CuRu2Hf3 (space group P4/mmm, no. 123) was studied in DFT (r2SCAN), where its V/N equals 16.8 Å3/atom. Within DFT (LDA), CaAg2Se2 (space group P-3m1) is found to have a V/N of 21.3 Å3/atom. Within DFT (r2SCAN), KFrI2 (space group R-3m, no. 166) (+3% biaxial strain parallel to (0001)) is found to have a V/N of 54.2 Å3/atom. Within DFT (PBEsol), ZnCu2SiS2Se2 (space group Fmm2, no. 42) is found to have a V/N of 19.1 Å3/atom. LaOs2Si2 (space group I4/mmm) was studied in BEEF-vdW, where its V/N equals 18.0 Å3/atom. Within r²SCAN+D3(BJ), YCaC4 (space group Cmmm, no. 65) (uniaxial strain ε = +1% along [001]) is found to have a V/N of 14.5 Å3/atom. Hg2ZnAgMg2 (space group C2/m, no. 12) was studied in hybrid DFT (HSE06), where its V/N equals 20.2 Å3/atom. V2Ag2MgBaO8 (space group P-3, no. 147) was studied in DFT (PBEsol), where its V/N equals 13.3 Å3/atom.